r²SCAN run on KCN5O2 (space group Cc) finished: average volume per atom = 13.8 Å³/atom
optB88-vdW run on Mg2ZnSb2 (space group P3m1) finished: average volume per atom = 25.3 Å³/atom
GGA-PBEsol run on KNaPuCl6 (space group Cm) finished: average volume per atom = 28.8 Å³/atom
PET-MAD-S 1.6 (machine-learned potential) run on BaGeBi2 (space group Cmcm) (remark: doubtful: it relaxed to a cell whose proportions differ from the given one's by over 8%) finished: average volume per atom = 32.3 Å³/atom
HSE run on Sr2LuIn3O8 (space group R-3m) finished: average volume per atom = 15.3 Å³/atom
PET-OMat-S (machine-learned potential) run on AgCu3Zn4 (space group P4/mmm), +0.75% uniaxial deformation along [001] finished: average volume per atom = 13.8 Å³/atom
r²SCAN run on MnFe3N4 (space group Amm2) finished: average volume per atom = 9.4 Å³/atom
HSE run on Ba6Bi3N2 (space group I4/mmm), -2% uniaxial deformation along [110] (remark: doubtful: it relaxed to a cell whose proportions differ from the given one's by over 8%) finished: average volume per atom = 37.3 Å³/atom
revTPSS run on Fe3Ni (space group Immm) finished: average volume per atom = 11.2 Å³/atom
optB88-vdW run on Pd2CuSn (space group P4/mmm), at 4 GPa finished: average volume per atom = 15.9 Å³/atom
PET-OMat-S (machine-learned potential) run on IrSiP (space group Pmn21), under biaxial strain of +1.5% in the (010) plane finished: average volume per atom = 15.7 Å³/atom
HSE06+D3 run on SrSb2O4 (space group R-3m) finished: average volume per atom = 18.4 Å³/atom